Simulation summary

According to LDA, LaSi (Cmcm, orthorhombic) has a formation energy from the elements of -0.78 eV atom⁻¹. Experimentally, LaSi (Pnma) has a formation enthalpy of -130 kJ/mol (298 K). At the LDA level, K6O2Se (P-31m, trigonal) (remark: doubtful: it includes the strain energy of another functional's geometry) shows a formation energy from the elements of -1.29 eV atom⁻¹. At the BLYP level, Bi2Zn2Ba (I4/mmm, tetragonal) shows a formation energy from the elements of -0.42 eV atom⁻¹. According to optB88-vdW, Rh3Zn2Al (Cmmm) (remark: doubtful: it includes the strain energy of another functional's geometry) has a formation energy from the elements of -0.68 eV atom⁻¹. At the optPBE-vdW level, PbGa2Br6 (R3, rhombohedral) shows a formation energy from the elements of -1.09 eV atom⁻¹. According to HSE06, CrSnO4 (I-4m2) (remark: doubtful: it includes the strain energy of another functional's geometry) has a formation energy from the elements of -1.65 eV atom⁻¹. According to MACE-MPA-0 (machine-learned potential), Mg2SbPO6 (Cmcm, orthorhombic) has a formation energy from the elements of -2.49 eV atom⁻¹. At the PET-OMAD-S (machine-learned potential) level, a sheet of Lu2PbCl2 (R-3m) (1 layer) (remark: doubtful: it includes the strain energy of another functional's geometry) shows a formation energy from the elements of -1.27 eV atom⁻¹. According to PBEsol, AlAgCo2 (P3m1, trigonal) has a formation energy from the elements of 0.09 eV atom⁻¹. According to r2SCAN+SOC, Hf5CN4 (C2/m) (remark: doubtful: it includes the strain energy of another functional's geometry) has a formation energy from the elements of -1.77 eV atom⁻¹. According to SG4, BiSrAs (Cmcm, orthorhombic) (remark: doubtful: it includes the strain energy of another functional's geometry) has a formation energy from the elements of -0.67 eV atom⁻¹. At the PET-OMAD-S (machine-learned potential) level, Pt3Ba2 (Cmce, orthorhombic) shows a formation energy from the elements of -0.73 eV atom⁻¹.